DFT results

low-density amorphous InGaZnO4 (5.53 g/cm³), O atom (bonded to 1 In, 1 Ga and 1 Zn; 3.26 Å from the defect) at an O vacancy (charge +2; the missing O was bonded to 1 In, 1 Ga and 1 Zn; nearest metals Zn at 2.4 Å, In at 2.5 Å, Ga at 2.7 Å, Zn at 3.0 Å and In at 3.2 Å)
functional: r2SCAN
remark: such values missed their lab check; a learned potential made the glass
C_Q(¹⁷O): 5.63 MHz
EFG tensor asymmetry: 0.66